First-principles data

crystal & case & functional & remark & result \\
\hline
methylated amorphous SiO2 (a model of SiOCH), with 2.8 Si-CH3 and 1.4 OH per nm² & reaction [C2H3O2]* + CoCp(CO)2 → [C2H3O2]Co(C5H5)(CO)* + CO (CoCp(CO)2 = dicarbonyl(cyclopentadienyl)cobalt) at a full inhibitor layer of acetic acid (bound by AcOH + OH* → C2H3O2* + H2O; 0.7 per nm²), 1.45 nm² cell & HSE06-D3(BJ)//r2SCAN+rVV10 & not checked against measurements; its electronic state is in doubt; one patch of a glass that a learned potential made; the slab may have a lower form & transition-state energy (relative to the separated reactants) 1.17 eV; activation barrier (from the adsorbed state) 1.94 eV \\
amorphous HfO2 with 6.7 OH per nm² & reaction Hf(NMe2)4 → HfC8H24N4(H)* (in which the surface's O-H bond parts, with what it took from the surface in brackets; Hf(NMe2)4 = tetrakis(dimethylamido)hafnium) at a full inhibitor layer of p-toluidine (bound by toluidine + OH* → C7H8N* + H2O; 4.2 per nm²), less one molecule per cell,, 1.19 nm² cell & optB88-vdW//r2SCAN+rVV10 & not checked against measurements; one patch of a glass that a learned potential made & transition-state energy (relative to the separated reactants) -0.53 eV; activation barrier (from the adsorbed state) 0.65 eV; reaction energy (from the separated reactants to the adsorbed products) -1.20 eV \\
clean TiN(100) & reaction [C6H6N]* + Ru(cymene)(chd) → [C6H6N]Ru(cymene)* + chd (Ru(cymene)(chd) = (1,3-cyclohexadiene)(p-cymene)ruthenium) at a full inhibitor layer of aniline (bound by aniline → C6H6N* + ½ H2; 4.5 per nm²), in-plane cell area 1.78 nm² & rev-vdW-DF2//r2SCAN+rVV10 & not checked against measurements; from a constrained structure, not a true saddle & transition-state energy (relative to the separated reactants) 6.05 eV; activation barrier (from the adsorbed state) 6.60 eV \\
pristine W(110) & reaction [C6H5N]H* + SiH3(NiPr2) → [C6H5N]SiH3* + HNiPr2 (SiH3(NiPr2) = (diisopropylamino)silane) at a full inhibitor layer of aniline (bound by aniline → C6H6N* + ½ H2; 2.7 per nm²), in-plane cell area 1.48 nm² & optB88-vdW//r2SCAN+rVV10 & not checked against measurements; an unconfirmed saddle; other bonds change too; the true top may be higher & transition-state energy (relative to the separated reactants) -0.81 eV; activation barrier (from the adsorbed state) 0.72 eV \\